Computed values

crystal  space group  functional  net spin moment [Bohr magnetons per atom]  measured
In₄As₂S₃  #156  r2SCAN+rVV10  0.00  -
Cu₆PdAl₇Se₁₄  #115  DFT (PBEsol)  0.00  -
tetragonal Mn₃Ge  -  r2SCAN meta-GGA  0.29  saturation moment per atom = 0.23 μB (D0_22, 298 K, composition Mn3.4Ge)
Na₇AgPd₄Te₇Se  #8  r2SCAN meta-GGA  0.00  -